DFT results

| crystal | space group | theory | remark | result |
|---|---|---|---|---|
| SnCuPdAu | I-4m2 | PBEsol | without LO-TO splitting | highest zone-center phonon frequency 169 cm-1 |
| Cr3Si-type HgTi3 | - | HSE06 | - | calculated band gap 0.00 eV |
| GaTi6O | R-3 | HSE06 | - | density of states within about 0.2 eV of the Fermi level 0.473 states/eV per atom |
| Al3GaInSb5 | Imm2 | r2SCAN | - | hole mass (harmonic mean over directions) 0.161 m_e; shear modulus (Hill average) 30.34 GPa; Young's modulus (Hill average) 76.38 GPa; Poisson's ratio (Hill average) 0.259; Vickers hardness (empirical estimate) 4.581 GPa |